Simulation summary

compound  symmetry  system  theory  E_surf [J/m²]
w-BN  P6₃mc, no. 186  (101̄0) surface plane, t_film = 8.8 Å  DFT-PBE  1.94